DFT results

We ran DFT (PBEsol) on Sc<sub>2</sub>Ru<sub>3</sub>Ir (space group R-3m) and found that its mean atomic volume is 16.0 Å³/atom. We ran DFT (LDA) on Ni<sub>3</sub>SnN (space group Pm-3m) (ε<sub>biax</sub> = -3% in the (111) plane) and found that its theoretical band gap is 0.00 eV. We ran DFT (r2SCAN) on Ba2Cu2Cd2S5 (space group C2/m) (+2% uniaxial strain along [001], other dimensions held) and found that its static k value is 14.9. When AcLu<sub>3</sub>O<sub>4</sub>Se<sub>2</sub> (space group Cm) is calculated with DFT (PBEsol), the heat of formation is -3.03 eV per atom.